formula & symmetry & case & theory & remark & result & expt. \\
\hline
Hf$_{3}$Co$_{2}$Ga$_{4}$ & P3 & neutral Ga antisite on the Hf site (Ga$_{\mathrm{Hf}}$), pure-element reservoirs, 27-atom supercell & DFT-LDA & doubtful: it includes the strain energy of another functional's geometry & formation energy 1.79 eV & - \\
RaCd$_{2}$P$_{2}$ & P$\bar{3}$m1 & Ge substitutional on P (Ge$_{\mathrm{P}}$), substituted fraction x = 1/12 & DD-PBE0 & doubtful: the k-mesh, or the interpolation on it, may be too coarse & calculated widest gap near the Fermi level 0.542 eV; net spin moment of the cell 0.000 μB; largest spin moment on one atom 0.000 μB & - \\
IrRhPd & P-3m1 & (10-10) surface, 9.4 Å film & r²SCAN & - & surface energy 2.40 J/m2 & - \\
Al$_{2}$B$_{4}$N$_{5}$P & P1 & C substitutional on N (C$_{\mathrm{N}}$) (site 2 of 3), substituted fraction x = 1/15 & r²SCAN+D3(BJ) & - & lattice constant a 4.864 Å; lattice constant b 4.864 Å; lattice constant c 6.920 Å; mean distance from the doped site to its 3 nearest neighbours 1.556 Å; change in volume per atom -1.048 % & - \\
NaLiMnBr$_{4}$ & I$\bar{4}$ & - & HSE & - & formation energy -1.55 eV/atom & - \\
VMnIr$_{2}$ & P4/mmm & - & PBEsol+DMFT & - & largest lasting moment of a d shell in the paramagnet 2.065 μB; largest instantaneous moment of a d shell 2.765 μB & - \\
K2CeAg2S4 & C2/m & - & PET-OMat-S (machine-learned potential) & - & volume 25.1 Å³/atom & - \\
Pd4AuSn & C2/m & (100) surface, 12.5 Å film & r²SCAN & - & density of states within about 0.2 eV of the Fermi level 0.409 states/eV per atom & - \\
Yb$_{4}$As$_{3}$ & I$\bar{4}$3d & neutral interstitial Xe atom (Xe$_{\mathrm{i}}$), periodic cell with 28 atoms & MS2 & - & density of states within about 0.4 eV of the Fermi level 0.345 states/eV per atom & - \\
BaB6 & Pm-3m & neutral B vacancy, 28-atom cell, B-rich & GGA-PBEsol & - & formation energy 4.60 eV & - \\
Ta$_{4}$Mo$_{2}$RuCo & R$\bar{3}$m & - & PBEsol+DMFT & - & largest lasting moment of a d shell in the paramagnet 0.828 μB; largest instantaneous moment of a d shell 1.663 μB & - \\
Ti$_{3}$Se$_{5}$ & P$\bar{1}$ & neutral missing Ti atom (v$_{\mathrm{Ti}}$) (site 3 of 4), periodic cell with 32 atoms & HSE & - & density of states within about 0.4 eV of the Fermi level 0.353 states/eV per atom & - \\
NiWO4 & P2/c & Y substituting for W, 1 in 4 & HSE & not the ground state & calculated widest gap near the Fermi level 1.264 eV; calculated gap between filled and empty levels 1.264 eV; net spin moment of the cell 5 μB; largest spin moment on one atom 1.720 μB & undoped NiWO4 (wolframite, P2/c): band gap = 2.97 eV \\
BaSr$_{2}$Fe$_{2}$Si$_{4}$O$_{14}$ & C2 & - & optPBE-vdW & - & largest spin moment on one atom 3.853 μB & - \\
SnGeSSe$_{3}$ & C2/m & neutral Sn antisite on the S site (Sn$_{\mathrm{S}}$), pure-element reservoirs, 24-atom supercell & vdW-DF-cx & doubtful: it includes the strain energy of another functional's geometry & formation energy 0.68 eV & - \\
TiSbTe & Immm & (100) surface, d$_{slab}$ = 11.1 Å & HSE & - & calculated band gap 0.00 eV & - \\